DFT results

[rev-vdW-DF2] orthorhombic WF₆ (Pnma) (remark: not checked against measurements; has imaginary modes): E_f = -2.8 eV per atom; vs measured: WF6 (phase not stated): formation enthalpy = -418.2 kcal/mol, or -2.591 eV/atom (solid, referred to 298 K, above its melting point)
[rev-vdW-DF2] monoclinic VP₂ (C2/m) (remark: not checked against measurements): E_f (from solid V and black phosphorus) = -0.7 eV per atom
[r²SCAN+rVV10 on rescaled r²SCAN geometries] hexagonal MoP (P-6m2): E_f = -0.7 eV per atom
[optB86b-vdW on r²SCAN geometries] VN (P-6m2): E_f = -1.4 eV per atom; vs measured: VN (Fm-3m): formation enthalpy = -217.1 kJ/mol (298.15 K)